Simulation summary

Co2Cu5 (Immm)
functional: DFT-r2SCAN
a-axis lattice constant: 2.479 angstrom
length of lattice vector b: 3.624 angstrom
c-axis lattice parameter: 17.80 angstrom
density: 9.045 g cm⁻³
average nearest-neighbor distance ⟨d_NN⟩: 2.479 angstrom
min. internuclear distance: 2.479 angstrom

Ti6TeSe (Pm-3)
functional: DFT-HSE06
N(E) within ~0.4 eV of E_F: 1.024 states/eV per atom
ω_max(Γ) of the simulation cell: 343.2 cm-1
formation energy referenced to the Pm-3n phases of Ti3Te and Ti3Se: 13.52 meV atom⁻¹

Ba2CaRuO6 (I4/m)
functional: DFT-PBEsol
remark: not the ground state
formation energy: -2.29 eV atom⁻¹

YMgZn11 (C2/m), intermediate defect pair
functional: DFT-r2SCAN
N(E) within ~0.4 eV of E_F: 0.223 states/eV per atom
E_int of the pair (< 0 for attraction): -0.040 eV

Cs2SrSn2Se4 (C2/m), neutral Se vacancy (VSe) (7-fold site), 27-atom supercell, referenced to the pure elements
functional: DFT-r2SCAN
E_f: 2.84 eV

K4OBr2(100) surface (I4/mmm), 7.7 Å thin film
functional: HSEsol+SOC
electron affinity χ: 1.45 eV

Lu6TeO12 (R-3)
functional: HSE06+D3
calculated energy band gap: 4.65 eV

Sr3Cu2In4(110) surface (C2/m), 17.2 Å thin film
functional: vdW-DF3-opt2
remark: doubtful: the cells may differ in a second way, such as a distortion that only some of them made, so their differences needn't come from the stated change
N(E) within ~0.2 eV of E_F: 0.674 states/eV per atom

TaCo (Cmcm), (110) surface, 8.5 Å film
functional: vdW-DF2
remark: doubtful: it includes the strain energy of another functional's geometry
γ_surf: 2.04 J/m2

Ca3Ag2Zn (Cmmm), neutral H in an interstitial position (H_{i}), 24-atom supercell
functional: DFT-HSE06
N(E) within ~0.4 eV of E_F: 0.564 states/eV per atom

MgLa2Ni3Sb4 (P-4m2), neutral Sb self-interstitial (Sb_{i}), 30-atom supercell, referenced to the pure elements
functional: TM
remark: doubtful: it includes the strain energy of another functional's geometry
E_f: 2.29 eV

La2Ir4CoAs3 (P-4m2)
functional: DFT-r2SCAN
N(E) within ~0.4 eV of E_F: 0.470 states/eV per atom
spin polarization ratio near the Fermi energy: -13.92 %
maximum local spin moment: 2.123 Bohr magnetons

SnSeCNF (Pnma)
functional: rev-vdW-DF2
formation energy: -0.55 eV atom⁻¹

Ti4Nb3Pd (Pmmm)
functional: DFT-HSE06
N(E) within ~0.4 eV of E_F: 1.153 states/eV per atom

CdIn2Se4 (Fmm2), In-site Pb (PbIn) (site 2 of 2), 1 out of 8
functional: PET-MAD-S 1.6 (machine-learned potential)
substitution energy: 1.46 eV

CoPt2Cu4(010) surface (Immm), 3.6 Å thin film
functional: EAM (force field)
γ_surf: 2.26 J/m2

Pd4Ag5 (I4/mmm), Ag-site Cd (CdAg) (next to 6 Ag and 6 Pd), 1 out of 15
functional: DFT-PBEsol
remark: doubtful
substitution energy: -0.81 eV

Mg3HgTe4 (P-43m), Te-site Br (BrTe), 1 out of 16
functional: DFT-HSE06
calculated largest gap near E_F: 1.750 eV
calculated energy gap between occupied and unoccupied states: 0.000 eV

Sc4Ir2Si (R-3m)
functional: DFT-PBEsol
formation energy: -0.79 eV atom⁻¹

La2CoCuO6(11-20) surface (R-3), 8.2 Å thin film
functional: DFT-PBEsol
N(E) within ~0.2 eV of E_F: 0.556 states/eV per atom
spin polarization ratio near the Fermi energy: -68.19 %
maximum local spin moment: 1.931 Bohr magnetons

Ga2Al2TeSe5 (P1)
functional: DFT-PBEsol
formation energy: -0.61 eV atom⁻¹

chalcopyrite ZnSnAs2 (I-42d), Sn-site Pd (PdSn), 1 out of 8
functional: DFT-PBEsol
remark: doubtful
substitution energy: 1.06 eV

WTiSi2C4(11-20) surface (P3m1), 7.9 Å thin film
functional: DFT-PBEsol
calculated energy band gap: 0.00 eV

Sc3Pd2(110) surface (P4/mmm), 6.9 Å thin film
functional: DFT-PBEsol
γ_surf: 1.26 J/m2

Zn2InSb2 (P-3m1)
functional: SevenNet-0 (machine-learned potential)
wavenumber of the lowest-lying optical phonon at the Brillouin zone centre (negative if imaginary): 20.84 cm-1

In5Ga2As7 (R3m), Ga-site Ge (GeGa) (site 1 of 2), doped with 25% germanium
functional: PBEsol+D3
remark: doubtful
total spin magnetic moment of the cell: 0.117 Bohr magnetons
maximum local spin moment: 0.052 Bohr magnetons

Ba2Y2O5(010) surface (C2/m), 6.4 Å thin film
functional: DFT-HSE06
electron affinity χ: 0.96 eV

La7Pt2Te2 (Imm2), La-site Sr (SrLa) (3-fold site), 1 out of 21
functional: DFT-r2SCAN
substitution energy: 0.18 eV

HfZrAuAg(110) surface (P4mm), 7.3 Å thin film
functional: r²SCAN+SOC
γ_surf: 1.66 J/m2

GaAsS3Se (P1), neutral As vacancy (VAs), 36-atom supercell
functional: DFT-r2SCAN
total spin magnetic moment of the cell: 1 Bohr magnetons
maximum local spin moment: 0.243 Bohr magnetons

ZrCu2Ga(110) surface (Fm-3m), 8.7 Å thin film
functional: DFT-r2SCAN
N(E) within ~0.2 eV of E_F: 0.403 states/eV per atom

CsLaTe2 (R-3m), neutral Te vacancy, 28-atom cell, from the pure elements
functional: r²SCAN+D3(BJ)-ATM
E_f: 4.46 eV